First-principles data

PBEsol gives the (010) surface of TiSnO4 (Cmmm) (10.1 Å film) a conduction band minimum below the vacuum level of 5.86 eV. r²SCAN gives a nanosheet of InS a conduction band minimum below the vacuum level of 4.52 eV.